Calculated properties

We ran r2SCAN meta-GGA on LaZrIn2 (space group P4/mmm) and found that its absorptive part of the interband relative permittivity at 0.5 eV is 22, its absorptive part of the interband relative permittivity at 0.75 eV is 49, its absorptive part of the interband relative permittivity at 1 eV is 29, its absorptive part of the interband relative permittivity at 1.25 eV is 26, its absorptive part of the interband relative permittivity at 1.5 eV is 26 and its absorptive part of the interband relative permittivity at 2 eV is 21. When LiCeGe2 (space group Pnma, no. 62) is calculated with r2SCAN meta-GGA, the absorptive part of the interband relative permittivity at 3 eV is 17 and the absorptive part of the interband relative permittivity at 5 eV is 8.3.